DFT results

| compound | space group | system | method | remark | result |
|---|---|---|---|---|---|
| LiF2H | R-3m | neutral vacant Li site (VLi), 32-atom cell, chemical potentials of the pure elements | SevenNet-l3i5 (machine-learned potential) | - | E_f 5.55 eV |
| Pd2SbTe3 | P-3 | Sn incorporated on the Sb sublattice (SnSb), 1/6 substitution | DFT (PBEsol) | - | density of states within about 0.4 eV of the Fermi energy 0.455 states/eV per atom |
| L10 AuCu | P4/mmm | Ag incorporated on the Au sublattice (AgAu), doped with 12.5% silver | DFT (r2SCAN) | doubtful: the k-mesh, or the interpolation on it, may be too coarse | unit-cell parameter a 2.837 Å; cell length c 3.607 Å; mean dopant-site bond length (CN = 12) 2.742 Å |
| Mg5Rh2Pt | Pbam | neutral vacant Mg site (VMg) (13-fold site), periodic cell with 32 atoms | rev-vdW-DF2 | - | density of states within about 0.4 eV of the Fermi energy 0.372 states/eV per atom |